DFT results

Within DFT-PBEsol, ordered Cd₀.₂Zn₀.₈S₀.₄Te₀.₆ (R3m) is found to have a Debye characteristic temperature from elastic data of 237.0 K.
ZnInGaHfN₄ (Pm) was studied in DFT-HSE06, where its lowest zone-centre optic mode frequency (negative when imaginary) equals 97.45 1/cm.